Computed values

Crystal & Symmetry & System & Theory & Remark & Defect formation energy E^f for a mid-gap Fermi level [eV] \\
\hline
Sr6Y2Al4O15 & C2 & F on O's site, site 4c at 0.07 0.61 0.69, in the growth that favours it most & r2SCAN with HSE06 band edges & further charges may be stable & -0.91 \\
Li1 Nb1 O2 & #160 & nitrogen dopant on an oxygen site, site 3a at 0 0 0.59, in the growth that favours it most & r2SCAN with HSE06 band edges & - & 0.08 \\
bismuthinite (Bi$_{2}$S$_{3}$) & - & phosphorus dopant on a sulfur site, site 4c at 0.05 0.25 0.63, in the growth that favours it most & r2SCAN+rVV10 with HSE06 band edges & - & 1.00 \\
karrooite (MgTi$_{2}$O$_{5}$) & #63 & nitrogen dopant on an oxygen site, site 8f at 0 0.31 0.06, in the growth that favours it most & r2SCAN with HSE06 band edges & - & 2.25 \\
Bi12 O20 Ti1 & #197 & titanium vacancy, in the growth that favours it most & r2SCAN with HSE06 band edges & further charges may be stable & 1.61 \\
CuZnGaSe3 & Cm & Si on Ga's site, in the growth that favours it most & r2SCAN with HSE06 band edges & - & 0.69 \\
Ba2InGaO5 & Imma & In on Ga's site, in the growth that favours it most & r2SCAN with HSE06 band edges & - & 0.51 \\
La3AgO6 & P2/m & O vacancy, site 2l at 0.5 0.25 0.5, in equilibrium with the phases into which the crystal would decompose & r2SCAN with HSE06 band edges & further charges may be stable & 0.57 \\
Mg2(SeO3)F2 & Pnma & interstitial H, in the growth that favours it most & r2SCAN with HSE06 band edges & - & 1.70 \\
ordered CdSe$_{0.25}$S$_{0.75}$ & #31 & native selenium interstitial, in the growth that favours it most & r2SCAN+rVV10 with HSE06 band edges & - & 1.54 \\
As2 Ca2 Mg1 & #36 & magnesium-on-calcium antisite, site 4a at 0 0.03 0, in the growth that favours it most & r2SCAN+rVV10 with HSE06 band edges & - & 0.73 \\
Ag2 Ga1 In1 Te4 & #82 & indium vacancy, in the growth that favours it most & r2SCAN+rVV10 with HSE06 band edges & further charges may be stable & 1.56 \\
La2 O6 Pd1 Zn1 & #14 & zinc-on-lanthanum antisite, in equilibrium with the phases into which the crystal would decompose & r2SCAN with HSE06 band edges & - & 2.25 \\
Ba1 Mg1 Te2 & #62 & barium vacancy, in the growth that favours it most & r2SCAN+rVV10 with HSE06 band edges & further charges may be stable & 0.34 \\
Cd1 Cu2 S2 Si1 Te2 & #42 & magnesium dopant on a copper site, in the growth that favours it most & r2SCAN with HSE06 band edges & - & 1.07 \\
Ag4 P2 S7 & #15 & fluorine dopant on a sulfur site, site 8f at 0.0 0.37 0.6, in the growth that favours it most & r2SCAN with HSE06 band edges & - & 1.31 \\